Task: estimate the SCAN result for Mg2PbS3 in P-3m1.
Answer: hole mass (harmonic mean over directions) 0.418 m_e

Task: estimate the vdW-DF-cx result for inverse spinel dimagnesium titanate in Imma (+3% equibiaxial strain in (001)) (remark: doubtful).
Answer: hole mass (harmonic mean over directions) 2.934 m_e

Q: What does HISS give for C26H26Br2N2O3 in P-1 (remark: doubtful)?
A: The hole mass (harmonic mean over directions) is 2.080 m_e.

Q: What does MGGAC give for AuScSe$_2$ in P3m1?
A: The hole mass (harmonic mean over directions) is 0.567 m_e.

Task: estimate the DFT-PBEsol result for BrF$_6$Na in R$\bar{3}$m.
Answer: hole mass (harmonic mean over directions) 4.055 m_e

Task: estimate the r2SCAN+D3(BJ) result for C$_5$H$_6$N$_2$S$_5$ in P$\bar{1}$ (remark: doubtful).
Answer: hole mass (harmonic mean over directions) 4.124 m_e

Q: What does SOGGA give for Lu$_2$O$_5$Pb$_2$ in P4/mmm?
A: The hole mass (harmonic mean over directions) is 0.421 m_e.

Q: What does SOGGA give for CdS$_6$Zn$_5$ in R3?
A: The hole mass (harmonic mean over directions) is 0.410 m_e.

Q: What does DFT-PBEsol give for FrNaRbSb in P$\bar{3}$m1 (remark: doubtful: the gap is so narrow that the bands may be inverted)?
A: The hole mass (harmonic mean over directions) is 0.813 m_e.

Q: What does rVV10 give for C$_5$H$_4$N$_2$O$_3$Se$_2$ in P$\bar{1}$ (lattice parameters set to C$_5$H$_4$N$_2$O$_3$S$_2$ values) (remark: doubtful)?
A: The hole mass (harmonic mean over directions) is 2.210 m_e.

Task: estimate the vdW-DF-C09 result for ordered GaOCl$_{0.5}$Br$_{0.5}$ in Pmm2.
Answer: hole mass (harmonic mean over directions) 1.284 m_e

Q: What does DFT-PBEsol give for hexagonal lanthanum sesquioxide in P$\bar{3}$m1 (remark: doubtful)?
A: The hole mass (harmonic mean over directions) is 1.557 m_e.

Task: estimate the TPSS result for CdO$_8$SrW$_2$ in I$\bar{4}$ (remark: doubtful).
Answer: hole mass (harmonic mean over directions) 2.415 m_e

Task: estimate the rVV10 result for C$_{26}$H$_{16}$Se$_2$ in P2/c (remark: doubtful).
Answer: hole mass (harmonic mean over directions) 4.284 m_e

Task: estimate the DFT (r2SCAN) result for Cd$_2$O$_6$WZn in P2$_1$/c (+4.5% shear, axes [001] and [010]).
Answer: hole mass (harmonic mean over directions) 0.747 m_e, energy relative to the unstrained cell 4.552 meV/atom and shear stress 2.809 GPa

Q: What does DFT-PBEsol give for ordered Mg$_2$Sn$_{0.5}$Si$_{0.5}$O$_4$ in P3m1 (-2% uniaxial deformation along [1$\bar{1}$00])?
A: The hole mass (harmonic mean over directions) is 3.658 m_e, the energy relative to the unstrained cell is 1.681 meV/atom and the uniaxial stress, positive in tension is -2.429 GPa.

Task: estimate the HLE16 result for C12H14N4O2 in P21/c (at 6 GPa) (remark: doubtful).
Answer: hole mass (harmonic mean over directions) 7.598 m_e

Task: estimate the DFT-PBEsol result for La6UO12 in R-3.
Answer: hole mass (harmonic mean over directions) 3.914 m_e

Q: What does MS2 give for ordered Cu$_2$Si$_{0.5}$Ge$_{0.5}$S$_3$ in P1?
A: The hole mass (harmonic mean over directions) is 0.495 m_e.

Task: estimate the TASK result for CHBr$_3$ in P6$_3$ (under 8 GPa) (remark: doubtful).
Answer: hole mass (harmonic mean over directions) 0.850 m_e

Task: estimate the TM result for AlGaS$_2$Te in Pmm2 (+3% shear, axes [100] and [001]).
Answer: hole mass (harmonic mean over directions) 2.038 m_e

Task: estimate the DFT (r2SCAN) result for Al$_7$As$_3$P$_2$Sb$_2$ in Cm.
Answer: hole mass (harmonic mean over directions) 0.311 m_e

Q: What does DFT-PBEsol give for AgHgKS$_2$ in C2/m (+3% biaxial strain in (010), no Poisson relaxation) (remark: doubtful)?
A: The hole mass (harmonic mean over directions) is 0.218 m_e.

Q: What does vdW-DF3-opt2 give for As$_2$CdK$_4$ in R$\bar{3}$m?
A: The hole mass (harmonic mean over directions) is 1.872 m_e.

Task: estimate the r2SCAN+D3(BJ) result for NaGaSe2 in Ibam.
Answer: hole mass (harmonic mean over directions) 0.615 m_e

Task: estimate the DFT (r2SCAN) result for GeMgO$_6$Sc$_2$ in P$\bar{6}$m2.
Answer: hole mass (harmonic mean over directions) 1.526 m_e

Task: estimate the DFT (r2SCAN) result for ordered BeS$_{0.5}$Se$_{0.5}$ in I$\bar{4}$2d (-1% equibiaxial strain in (100)).
Answer: hole mass (harmonic mean over directions) 0.490 m_e, energy relative to the unstrained cell 1.696 meV/atom and mean in-plane stress, positive in tension -1.668 GPa

Q: What does r2SCAN+D3(BJ) give for As$_2$S$_2$Se in R3m (-1% equibiaxial strain in (0001))?
A: The hole mass (harmonic mean over directions) is 1.189 m_e, the energy relative to the unstrained cell is 2.105 meV/atom and the mean in-plane stress, positive in tension is -1.571 GPa.

Task: estimate the rSCAN result for AgBi2S3Cl in P21/m (-2% biaxial strain in the (001) plane).
Answer: hole mass (harmonic mean over directions) 0.501 m_e

Q: What does LAK give for Mg6TiO8 in Fm-3m (+2% uniaxial strain along [001], other dimensions held)?
A: The hole mass (harmonic mean over directions) is 1.981 m_e.

Task: estimate the rVV10 result for HS$_2$V in R3m (+3% strain along [1$\bar{1}$00], no Poisson relaxation).
Answer: hole mass (harmonic mean over directions) 2.644 m_e, energy relative to the unstrained cell 7.271 meV/atom and uniaxial stress, positive in tension 5.490 GPa

Task: estimate the DFT (r2SCAN) result for post-aragonite calcium carbonate (remark: doubtful).
Answer: hole mass (harmonic mean over directions) 1.423 m_e